DFT results

An ordered alloy formed by replacing 1 out of every 8 Al atoms with Si in aluminum nitride [P6₃mc] (wurtzite phase, neutral Al₇SiN₈ cell with P3m1 symmetry) was studied in RPBE, where its average lattice parameter a referred to the host unit cell equals 3.137 Å and its average lattice parameter c referred to the host unit cell equals 5.065 Å.
An ordered alloy formed by replacing 1 out of every 16 Si atoms with Ga in silicon [Fd3̄m] (charge-neutral Si₁₅Ga cell with F4̄3m symmetry) was studied in RPBE, where its average lattice parameter a referred to the host unit cell equals 5.519 Å.